Computed values

When a SiCl4 surface species on tetragonal MoSi2(110) with Mo and Si in the outermost layer is calculated with detailed balance with unit sticking on r2SCAN+rVV10//rev-vdW-DF2 (remark: the same calculation in rev-vdW-DF2 missed its lab check on binding energies), the log10 of the desorption rate constant in s⁻¹ (200 °C) is -0.9, the log10 of the desorption rate constant in s⁻¹ (300 °C) is 1.9 and the log10 of the desorption rate constant in s⁻¹ (400 °C) is 3.9.
We ran hybrid DFT (HSE06) on a Tc interstitial in diamond cubic elemental silicon in Fd-3m (most favourable atomic arrangement for each defect charge) and found that its change in formation energy at a hydrostatic volume change of -1.5% (charge -1, Fermi level at the valence band top) is -1 meV, its change in formation energy at a hydrostatic volume change of +1.5% (charge -1, Fermi level at the valence band top) is 2 meV, its change in formation energy at -2% biaxial strain in the (001) plane in the most favourable orientation (charge -1, Fermi level at the valence band top) is -115 meV, its change in formation energy at -1% strain under uniaxial stress along [110] in the most favourable orientation (charge -1, Fermi level at the valence band top) is -77 meV and its change in formation energy at +1% strain under uniaxial stress along [110] in the most favourable orientation (charge -1, Fermi level at the valence band top) is -42 meV.